DFT results

r2SCAN gives the (100) face of IrSr2O5 [Pnma] (top layer half a plane of O, then Sr, O and SrIrO2) an occupied surface-state level above the bulk VBM of 0.44 eV and a directionally averaged tensile surface stress of 0.1 N/m. r²SCAN+rVV10 gives the (010) face of C2H4CuN8O2 [P-1] (top layer NH, then N) a surface energy σ of 0.30 J/m². HSE06 gives a F–N defect pair (FO–NO) in rutile tin(IV) oxide [P42/mnm] (remark: F_O–N_O(+6) can rearrange into a lower defect; F_O–N_O(+6) may not be converged; the host may rearrange around F_O–N_O(+6); N_O(+5) can rearrange into a lower defect; N_O(+5) may not be converged; the host may rearrange around N_O(+5)) a pair binding energy for Fermi level at the valence band maximum (isolated defects minus complex) of -1.12 eV. HSE06 gives a vacancy–H defect pair (V(In)–H(i)) in bixbyite diindium trioxide [Ia-3] (remark: the host may rearrange around v_In–H_i(+1)) a net spin magnetic moment ms at defect charge +1 of 1 μB. r²SCAN+rVV10 gives the (011) face of K2MoOCl5 (potassium pentachlorooxomolybdate(V)) [Pnma] (top layer KCl, then Cl and OCl) a vertical relaxation of surface chlorine (negative towards the centre of the slab) of 0.04 Å and a vertical relaxation of surface potassium (negative towards the centre of the slab) of -0.35 Å. r2SCAN predicts that the (100) surface of ScCoSi [Pnma] (ending in Sc over Co) has a directionally averaged tensile surface stress of 2.0 N/m. r²SCAN+rVV10 with HSE06 band edges predicts that As substituting for Te (AsTe) in ordered Ba0.5Ca0.5Te2 [P4/nbm] has an acceptor ionization energy (0/-1) of 0.03 eV and an acceptor level (0/-1) below Ec of 0.82 eV. DD-RSH-CAM predicts that an Ag self-interstitial (Ag(i)) in NbAg3S4 [P-43m] (remark: further charges may be stable) has a donor level (+1/0) above Ev of 2.46 eV and a donor ionization energy (+1/0) of 0.93 eV.